First-principles data

compound, space group, theory, result
Se15Ta14Te11, No. 146, r2SCAN meta-GGA, density 8.91 g/cm³; energy above competing phases 31 meV/atom; cohesive energy 5.04 eV/atom
PdGeS, Pca21, HSE06 hybrid DFT, calculated band gap 0.47 eV